Crystal; Symmetry; System; Method; Density of states within about 0.2 eV of the Fermi energy [states/eV per atom]
TiSnPtSe6; P3m1; +1% uniaxial strain along [1-100]; vdW-DF3-opt1; 0.220